Computed values

PBEsol+DMFT run on Ni4PtFe (P2/m) finished: largest screened d-shell local moment in the paramagnetic phase = 2.627 μB, max. d-shell μ_inst = 2.829 μB
PBEsol+DMFT run on infinite-layer CuSrO2 (P4/mmm), Na-on-Sr substitution (Na_Sr), 1 in 8 finished: largest screened d-shell local moment in the paramagnetic phase = 0.290 μB, max. d-shell μ_inst = 0.824 μB
PBEsol+DMFT run on MnMgP (P4/nmm), Sn-on-Mg substitution (Sn_Mg), 1 in 8 finished: largest screened d-shell local moment in the paramagnetic phase = 2.793 μB, max. d-shell μ_inst = 3.115 μB
PBEsol+DMFT run on Sn6Pd4La, thin film exposing the (001) face, about 10 Å thick (on the ordered crystal's own axes), with In for the outermost Sn finished: largest screened d-shell local moment in the paramagnetic phase = 0.013 μB, max. d-shell μ_inst = 0.670 μB, effective mass enhancement = 1.004
PBEsol+DMFT run on MoBr3 (Pmmn), neutral interstitial Cu atom (Cu_i), 32-atom cell finished: largest screened d-shell local moment in the paramagnetic phase = 2.190 μB, max. d-shell μ_inst = 2.547 μB
PBEsol+DMFT run on CuV4Te8 (F-43m), (001) surface plane, 16.1 Å film finished: largest screened d-shell local moment in the paramagnetic phase = 1.861 μB, max. d-shell μ_inst = 2.482 μB
PBEsol+DMFT run on NiRh3Mg4 (R-3m), neutral Rh vacancy (V_Rh) (8-fold site), 32-atom cell finished: largest screened d-shell local moment in the paramagnetic phase = 0.366 μB, max. d-shell μ_inst = 0.972 μB
PBEsol+DMFT run on Ni3Fe2Hf (Imm2) finished: largest screened d-shell local moment in the paramagnetic phase = 1.783 μB, max. d-shell μ_inst = 2.313 μB, effective mass enhancement = 3.538
PBEsol+DMFT run on Cu2La2O5 (Pbam), (010) surface plane, 5.2 Å film finished: largest screened d-shell local moment in the paramagnetic phase = 0.741 μB, max. d-shell μ_inst = 0.907 μB
PBEsol+DMFT run on FeNaGe2O6 (C2/c) (remark: not the ground state) finished: largest screened d-shell local moment in the paramagnetic phase = 4.724 μB, max. d-shell μ_inst = 4.749 μB
PBEsol+DMFT run on TbNi2P2 (I4/mmm), (100) surface, 3.8 Å film finished: largest screened d-shell local moment in the paramagnetic phase = 0.057 μB, max. d-shell μ_inst = 0.967 μB, effective mass enhancement = 1.129
PBEsol+DMFT run on HfMn4Ga (F-43m), Cd substituting for Ga, 1 in 4 (remark: doubtful: the result may owe much to the strain of another method's geometry) finished: largest screened d-shell local moment in the paramagnetic phase = 2.010 μB, max. d-shell μ_inst = 2.762 μB